Simulation summary

Q: What does r²SCAN give for the (11-20) surface of GaAl2As3 [P3m1] (8.0 Å film)?
A: The avg. NN distance r_NN is 2.431 Å, the film thickness (nucleus to nucleus) is 6.498 Å and the min. internuclear distance is 2.418 Å.

Q: What does GGA-PBEsol give for a (100) film of LaGaO3 (about 8 Å thick, with S for the outermost O)?
A: The avg. NN distance r_NN is 2.077 Å, the geometric thickness (center to center of the outermost atoms) is 8.849 Å and the distance from a substituted site to the nearest host atom in the film is 2.238 Å.

Task: estimate the GGA-PBE result for the (001) surface of ullmannite-type PdSbS [P213] (9.4 Å film).
Answer: avg. NN distance r_NN 2.490 Å, film thickness (nucleus to nucleus) 7.792 Å and min. internuclear distance 2.450 Å

Task: estimate the GGA-PBE result for a (0 1 0)-oriented surface of ZnMg2O3 [No. 71] (film thickness 4.3 Å).
Answer: avg. NN distance r_NN 2.122 Å, film thickness (nucleus to nucleus) 2.300 Å and min. internuclear distance 2.110 Å

Q: What does GGA-PBE give for a (10-11)-oriented surface of Ag2Au [No. 164] (film thickness 7.2 Å)?
A: The avg. NN distance r_NN is 2.906 Å, the film thickness (nucleus to nucleus) is 4.873 Å and the min. internuclear distance is 2.892 Å.

Task: estimate the GGA-PBEsol result for a film with its surfaces parallel to the (110) planes of CdSr (about 11 Å thick, with calcium in place of the outermost strontium).
Answer: avg. NN distance r_NN 3.246 Å, geometric thickness (center to center of the outermost atoms) 8.160 Å and distance from a substituted site to the nearest host atom in the film 3.191 Å

Task: estimate the GGA-PBE result for a (1 1 0)-oriented surface of CdTe (film thickness 9.4 Å).
Answer: avg. NN distance r_NN 2.813 Å, film thickness (nucleus to nucleus) 7.485 Å and min. internuclear distance 2.807 Å

Task: estimate the GGA-PBEsol result for a (100) film of MnFeB2 (about 7 Å thick (on the ordered crystal's own axes), with Ru for the outermost Fe).
Answer: avg. NN distance r_NN 1.941 Å, geometric thickness (center to center of the outermost atoms) 5.964 Å and distance from a substituted site to the nearest host atom in the film 2.102 Å

Q: What does GGA-PBE give for a (11-20)-oriented surface of InAlO3 [No. 161] (film thickness 10.4 Å)?
A: The avg. NN distance r_NN is 1.924 Å, the film thickness (nucleus to nucleus) is 9.673 Å and the min. internuclear distance is 1.809 Å.

Task: estimate the GGA-PBEsol result for the (11-20) surface of Ag2Al5 [R-3m] (7.2 Å film).
Answer: avg. NN distance r_NN 2.718 Å, film thickness (nucleus to nucleus) 5.684 Å and min. internuclear distance 2.683 Å

Task: estimate the GGA-PBE result for a (11-20)-oriented surface of InSc3N4 [No. 166] (film thickness 6.5 Å).
Answer: avg. NN distance r_NN 2.102 Å, film thickness (nucleus to nucleus) 4.863 Å and min. internuclear distance 2.060 Å

Task: estimate the GGA-PBE result for the (110) surface of MoSi2-type Ti2Pd [I4/mmm] (11.0 Å film).
Answer: avg. NN distance r_NN 2.699 Å, film thickness (nucleus to nucleus) 8.804 Å and min. internuclear distance 2.670 Å

Task: estimate the GGA-PBE result for a (0 0 1)-oriented surface of MnBa2O3 [No. 15] (film thickness 12.7 Å) (remark: not the ground state).
Answer: avg. NN distance r_NN 2.194 Å, film thickness (nucleus to nucleus) 11.34 Å and min. internuclear distance 1.917 Å

Q: What does r²SCAN give for the (110) surface of ZrCoBi [F-43m] (4.4 Å film)?
A: The avg. NN distance r_NN is 2.405 Å, the film thickness (nucleus to nucleus) is 2.864 Å and the min. internuclear distance is 2.240 Å.

Task: estimate the GGA-PBEsol result for a (11-20)-oriented surface of L11 CuNi (film thickness 4.9 Å).
Answer: avg. NN distance r_NN 2.392 Å, film thickness (nucleus to nucleus) 3.642 Å and min. internuclear distance 2.367 Å

Q: What does GGA-PBEsol give for a (1 0 0)-oriented surface of Nb3TaS8 [No. 65] (film thickness 12.7 Å)?
A: The avg. NN distance r_NN is 2.372 Å, the film thickness (nucleus to nucleus) is 12.03 Å and the min. internuclear distance is 2.293 Å.

Task: estimate the GGA-PBEsol result for a (1 1 0)-oriented surface of tetrataenite (FeNi) (film thickness 7.0 Å).
Answer: avg. NN distance r_NN 2.431 Å, film thickness (nucleus to nucleus) 5.216 Å and min. internuclear distance 2.420 Å

Task: estimate the PBE+D3(BJ) result for a freestanding sheet of WSSe [No. 160] (1 monolayer).
Answer: avg. NN distance r_NN 2.456 Å, geometric thickness (center to center of the outermost atoms) 3.264 Å and lattice parameter a 3.222 Å

Task: estimate the GGA-PBEsol result for a (1 0 0)-oriented surface of ZnCd2S2Se [No. 119] (film thickness 4.1 Å).
Answer: avg. NN distance r_NN 2.370 Å, film thickness (nucleus to nucleus) 4.315 Å and min. internuclear distance 2.234 Å

Q: What does GGA-PBEsol give for a (1 0 0)-oriented surface of monoclinic AlGaO3 (film thickness 17.7 Å)?
A: The avg. NN distance r_NN is 1.809 Å, the film thickness (nucleus to nucleus) is 15.75 Å and the min. internuclear distance is 1.759 Å.

Q: What does PBE+D3(BJ) give for a sheet of MoReSe4 [Cm] (2 layers)?
A: The avg. NN distance r_NN is 2.512 Å, the geometric thickness (center to center of the outermost atoms) is 9.984 Å and the average interlayer spacing is 6.408 Å.

Q: What does rev-vdW-DF2 give for a freestanding sheet of 2H-MoTe2 [No. 194] (3L)?
A: The avg. NN distance r_NN is 2.730 Å, the geometric thickness (center to center of the outermost atoms) is 17.70 Å and the average interlayer spacing is 7.036 Å.

Task: estimate the GGA-PBEsol result for a (11-20)-oriented surface of Al2CS [No. 160] (film thickness 5.1 Å).
Answer: avg. NN distance r_NN 1.903 Å, film thickness (nucleus to nucleus) 3.544 Å and min. internuclear distance 1.486 Å

Q: What does GGA-PBEsol give for a (1 1 0)-oriented surface of HfNF [No. 216] (film thickness 5.4 Å)?
A: The avg. NN distance r_NN is 2.155 Å, the film thickness (nucleus to nucleus) is 4.858 Å and the min. internuclear distance is 2.093 Å.